Computed values

At the TASK level, Fe substituting for Pt in a sheet of PtS2 (8.33% Fe) (remark: doubtful) shows a work function of 5.69 eV.

According to DFT-HSE06, a neutral Ga vacancy (6-fold site) in monoclinic Ga9Cu2Y3 (No. 12) (28-atom cell, from the pure elements) (remark: doubtful: it includes the strain energy of another functional's geometry) has a formation energy of 0.94 eV.